Computed values

* hafnium(IV) carbide (space group Fm-3m), Os at the Hf position (OsHf): PBEsol on r²SCAN geometries (remark: not checked against measurements) solution energy (against bulk Os and bulk Hf) 4.25 eV
* nickel disilicide (space group Fm-3m), Pd interstitial (Pd_i): optB86b-vdW on r²SCAN geometries (remark: not checked against measurements; it pushes an atom of Ni off its site) solution energy (against bulk Pd) 1.44 eV
* amorphous Ga2O3 network, one Kr atom, at one cell's lowest site, centred 2.22 Å from the nearest atom of the undisturbed glass, closest contact Kr to O 2.75 Å: PBE0-D3(BJ) on r²SCAN+rVV10 geometries (remark: not checked against measurements; a learned potential made the glass) solution energy (from the free gas, negative if bound) 1.53 eV
* dipalladium silicide (space group P-62m), Ti at the Si position (TiSi), the lowest of the inequivalent sites, rich limits set by the pure elements or spontaneous vacancies, ignoring other compounds: DFT (r2SCAN) (remark: not checked against measurements) solution energy (Pd-rich, Ti from bulk Ti) -1.55 eV, solution energy (Si-rich, Ti from bulk Ti) 0.53 eV
* an extra Au atom in amorphous Zr41Si11N48, relaxed from the largest voids, mean over sites: RPBE on r²SCAN geometries (remark: not checked against measurements; a learned potential made the glass) solution energy (against bulk Au) 0.53 eV
* TiN (space group Fm-3m), interstitial Rh: PBEsol on r²SCAN geometries (remark: not checked against measurements) solution energy (against bulk Rh) 9.55 eV
* intermetallic Ni2Al3 (space group P-3m1), Mo at the Ni position (MoNi): PBEsol on r²SCAN geometries (remark: not checked against measurements) solution energy (against bulk Mo and bulk Ni) 3.24 eV
* titanium disilicide (space group Cmcm), one I atom captured by the Si monovacancy, the lowest of the inequivalent Si sites, I next to 4 Ti and 8 Si, including the vacancy's formation, I taken from I2 gas, removed Si referred to the pure element: DFT (r2SCAN) (remark: not checked against measurements) solution energy (without zero-point energy) 4.23 eV, solution energy (with zero-point energy) 4.26 eV
* niobium(III) nitride (space group P-6m2), one Cl atom captured by the Nb monovacancy, Cl next to 6 N and 8 Nb, including the vacancy's formation, Cl taken from HCl with release of H2, removed Nb referred to the pure element: r²SCAN+rVV10 on rescaled r²SCAN geometries (remark: not checked against measurements) solution energy (without zero-point energy) 7.73 eV, solution energy (with zero-point energy from r2SCAN) 7.73 eV
* amorphous GeSe2 network, one triplet O2 molecule, at one cell's lowest site, centred 3.42 Å from the nearest atom of the undisturbed glass, closest contact O to Se 3.30 Å: r²SCAN on r²SCAN+rVV10 geometries (remark: not checked against measurements; a learned potential made the glass; the search can miss sites where the gas takes an electron or reacts) solution energy (from the free gas, negative if bound) -0.07 eV
* Ta2N (space group P-31m), Pt on Ta's site: RPBE on r²SCAN geometries (remark: not checked against measurements) solution energy (against bulk Pt and bulk Ta) 2.25 eV
* an extra Ti atom in porous organosilicate glass (SiCOH) with two methyl groups to three Si, charge +2, Fermi level at mid-gap, mean over cells' lowest sites: r²SCAN+rVV10 on r²SCAN geometries (remark: not checked against measurements; the glass is a bond-switching model) solution energy (against bulk Ti) 2.18 eV, solution energy (against a free Ti atom) -2.70 eV
* dinickel silicide (space group Pnma), Cr at the Si position (CrSi), rich limits set by the pure elements or spontaneous vacancies, ignoring other compounds: optB86b-vdW on r²SCAN geometries (remark: not checked against measurements) solution energy (Ni-rich, Cr from bulk Cr) 0.52 eV, solution energy (Si-rich, Cr from bulk Cr) 2.13 eV
* titanium monosilicide (space group Pnma), Os at the Ti position (OsTi): DFT (r2SCAN) (remark: not checked against measurements) solution energy (against bulk Os and bulk Ti) 2.14 eV
* gold dialuminide (space group Fm-3m), Sb at the Al position (SbAl), rich limits set by the pure elements or spontaneous vacancies, ignoring other compounds: DFT (r2SCAN) (remark: not checked against measurements) solution energy (Au-rich, Sb from bulk Sb) 0.59 eV, solution energy (Al-rich, Sb from bulk Sb) 1.32 eV
* hafnium diboride (space group P6/mmm), Ir interstitial (Ir_i): DFT (r2SCAN) (remark: not checked against measurements; may not be converged with the cell's size; it pushes an atom of B off its site) solution energy (against bulk Ir) 8.48 eV
* RuSi (space group Pm-3m), interstitial Zn: PBEsol on r²SCAN geometries (remark: not checked against measurements; it pushes an atom of Si off its site) solution energy (against bulk Zn) 6.67 eV
* moly disilicide (space group I4/mmm), Cr interstitial (Cr_i): DFT (r2SCAN) (remark: not checked against measurements; may not be converged with the cell's size) solution energy (against bulk Cr) 6.08 eV
* hafnium metal (space group P63/mmc), F interstitial (F_i), most stable site, F next to 6 Hf, F taken from HF with release of H2: RPBE on rescaled r²SCAN geometries (remark: not checked against measurements) solution energy (without zero-point energy) -0.31 eV, solution energy (with zero-point energy from r2SCAN) -0.37 eV
* an extra Co atom in densified amorphous SiO2, charge +3, Fermi level at mid-gap, mean over cells' lowest sites: PBEsol on r²SCAN geometries (remark: not checked against measurements; the glass is a bond-switching model; charge or spin leaves the guest in some cells) solution energy (against bulk Co) 8.20 eV, solution energy (against a free Co atom) 2.38 eV
* an extra Bi atom in amorphous La2O3, charge -1, Fermi level at mid-gap, mean over cells' lowest sites: HSE06 on r²SCAN geometries (remark: not checked against measurements; a learned potential made the glass; the glass settled further in some cells; this method may prefer other sites) solution energy (against a free Bi atom) -1.24 eV
* intermetallic OsAl (space group Pm-3m), K at the Os position (KOs), rich limits set by the pure elements or spontaneous vacancies, ignoring other compounds: RPBE on r²SCAN geometries (remark: not checked against measurements) solution energy (Os-rich, K from bulk K) 5.46 eV, solution energy (Al-rich, K from bulk K) 4.74 eV
* molybdenum mononitride (space group Pnma), Mg at the Mo position (MgMo): RPBE on r²SCAN geometries (remark: not checked against measurements; the perfect host can distort, which makes this less sure) solution energy (against bulk Mg and bulk Mo) -0.70 eV
* tungsten hemicarbide (space group P-31m), Li at the W position (LiW), rich limits set by the pure elements or spontaneous vacancies, ignoring other compounds: DFT (r2SCAN) (remark: not checked against measurements) solution energy (W-rich, Li from bulk Li) -0.26 eV, solution energy (C-rich, Li from bulk Li) -0.30 eV
* amorphous GeS2 network, one HCl molecule, at one cell's lowest site, centred 3.18 Å from the nearest atom of the undisturbed glass, closest contact H to S 2.30 Å: r²SCAN on r²SCAN+rVV10 geometries (remark: not checked against measurements; a learned potential made the glass; for the intact gas, which may also react with the glass) solution energy (from the free gas, negative if bound) -0.19 eV
* tantalum disilicide (space group P6222), one O atom captured by the Ta monovacancy, O next to 3 Si, including the vacancy's formation, O taken from H2O with release of H2, removed Ta referred to the pure element: PBEsol on rescaled r²SCAN geometries (remark: not checked against measurements) solution energy (without zero-point energy) 4.04 eV, solution energy (with zero-point energy from r2SCAN) 3.82 eV
* excess Ir atom in borophosphosilicate glass with B/Si = 3/14 and P/Si = 2/14, charge -1, Fermi level at mid-gap, mean over cells' lowest sites: r²SCAN+rVV10 on r²SCAN geometries (remark: not checked against measurements; the glass is a bond-switching model) solution energy (against bulk Ir) 5.11 eV, solution energy (against a free Ir atom) -2.46 eV
* titanium carbosilicide (space group P63/mmc), vanadium at the Si position: RPBE on r²SCAN geometries (remark: not checked against measurements) solution energy (against bulk V and bulk Si) 1.56 eV
* niobium trialuminide (space group I4/mmm), Ta at the Al position (TaAl), the lowest of the inequivalent sites, rich limits set by the pure elements or spontaneous vacancies, ignoring other compounds: PBEsol on r²SCAN geometries (remark: not checked against measurements) solution energy (Nb-rich, Ta from bulk Ta) 0.82 eV, solution energy (Al-rich, Ta from bulk Ta) 1.38 eV
* tantalum nitride Ta4N5 (space group I4/m), Ni interstitial (Ni_i): RPBE on r²SCAN geometries (remark: not checked against measurements) solution energy (against bulk Ni) 2.19 eV
* RhAl (space group Pm-3m), Ni on Al's site, rich limits set by the pure elements or spontaneous vacancies, ignoring other compounds: optB86b-vdW on r²SCAN geometries (remark: not checked against measurements) solution energy (Rh-rich, Ni from bulk Ni) -0.43 eV, solution energy (Al-rich, Ni from bulk Ni) 1.30 eV
* iridium interstitial in amorphous LaAlO3, charge +1, Fermi level at mid-gap, mean over cells' lowest sites: DD-PBE0 on r²SCAN geometries (remark: not checked against measurements; a learned potential made the glass) solution energy (against a free Ir atom) -3.87 eV